Simulation summary

formula & system & theory & Ga–O distance to the leaving group [Å] & magnitude of the imaginary wavenumber [1/cm] & length of the forming Ga–F bond [Å] & angle between the forming bond and the leaving-group bond [degrees] \\
\hline
TS2 structure for aqueous-phase Ga–O scission of GaCl2(H2O)-OGa(OH)2(H2O) (a molecular model of Ga2O3) by the HF2⁻ anion & 3 further explicit waters, etchant at 1 mol/L, a path on which the metal first binds the new group; at this point: Ga-F forms and H transfer & B3LYP-D4/C-PCM & 1.890 & 103 & 2.450 & 79 \\